DFT results

Compound & System & Theory & Remark & Result \\
\hline
oxygen vacancy close to the interface between amorphous Al$_2$O$_3$ and ($\bar{2}$01) β-Ga$_2$O$_3$ & 3.1 Å from interface 1 in a-Al$_2$O$_3$, coordinated by 3 Al & TASK & one site in one model; one charge is only metastable; a lower structure may be missing; the same calculation in HSE06 missed its lab check & ε(+2/+1) above the β-Ga$_2$O$_3$ valence band maximum 4.63 eV \\
N on O's site near the interface of amorphous SiO2 on β-Ga2O3(-201) & site 3.1 Å deep in the β-Ga$_2$O$_3$ layer from interface 1 & TASK & one site in one model; the same calculation in HSE06 missed its lab check & ε(+1/0) above the β-Ga$_2$O$_3$ valence band maximum 0.28 eV; ε(0/-1) above the β-Ga$_2$O$_3$ valence band maximum 0.91 eV \\